Calculated properties

At the HSE06 (partly with r²SCAN force constants) + T-matrix and Boltzmann transport level, Y on Si's site in 4H-SiC (P63mc) (4H polytype, quasi-cubic (k) Si site, charge -1, no free-carrier scattering, 1e20 defects/cm³) (remark: the same calculation in r2SCAN missed its lab check on dopants that give free carriers; the defect's scattering is probably a little low; from a small supercell, whose images affect the defect strongly) shows a ⟨τ$_{ph}$-def⁻¹⟩ at 2 THz of 1.6 ns⁻¹, a ⟨τ$_{ph}$-def⁻¹⟩ at 3 THz of 33 ns⁻¹, a ⟨τ$_{ph}$-def⁻¹⟩ at 4 THz of 770 ns⁻¹, a ⟨τ$_{ph}$-def⁻¹⟩ at 6 THz of 84 ns⁻¹, a ⟨τ$_{ph}$-def⁻¹⟩ at 8 THz of 91 ns⁻¹ and a ⟨τ$_{ph}$-def⁻¹⟩ at 12 THz of 82 ns⁻¹.

According to PBEsol (partly with r²SCAN force constants) + T-matrix and Boltzmann transport, a P$_{\mathrm{Ga}}$ center in corundum-type Ga$_{2}$O$_{3}$ (1 × 10²⁰ neutral defects per cubic centimeter) (remark: the same calculation in r2SCAN missed its lab check) has a ⟨τ$_{ph}$-def⁻¹⟩ at 1.5 THz of 1.5 ns⁻¹, a ⟨τ$_{ph}$-def⁻¹⟩ at 2 THz of 5.2 ns⁻¹, a ⟨τ$_{ph}$-def⁻¹⟩ at 3 THz of 63 ns⁻¹, a ⟨τ$_{ph}$-def⁻¹⟩ at 4 THz of 84 ns⁻¹, a ⟨τ$_{ph}$-def⁻¹⟩ at 6 THz of 93 ns⁻¹ and a ⟨τ$_{ph}$-def⁻¹⟩ at 8 THz of 110 ns⁻¹.